CaSn2S5 (space group P-1, triclinic) / r2SCAN+rVV10 / formation energy -0.92 eV atom⁻¹
K5CuO2Se (space group P4/mmm, tetragonal) / r2SCAN+rVV10 / formation energy -1.26 eV atom⁻¹
Sc6NS2 (space group P21/c) / r²SCAN / formation energy -1.35 eV atom⁻¹
Rb2Hg3Se4 (space group Ibam, orthorhombic) / r2SCAN+rVV10 / formation energy -0.71 eV atom⁻¹
Y2PtCu4Ga3 (space group P-4m2, tetragonal) / r²SCAN / formation energy -0.50 eV atom⁻¹
RbCuAuCl6 (space group P1, triclinic) / r2SCAN+U+rVV10 / formation energy -0.91 eV atom⁻¹
Fr2CdS2 (space group Ibam, orthorhombic) / r2SCAN+rVV10 / formation energy -1.17 eV atom⁻¹
HfTi2Ga (space group P4/mmm, tetragonal) / r²SCAN / formation energy -0.30 eV atom⁻¹